Simulation summary

According to r2SCAN+rVV10, from the elastic constants, K2Te7 [R-3, #148] has a polycrystalline longitudinal sound velocity of 2.63 km s⁻¹, a polycrystalline transverse sound velocity of 1.39 km s⁻¹ and a Debye temperature θD calculated from elastic constants of 139 K.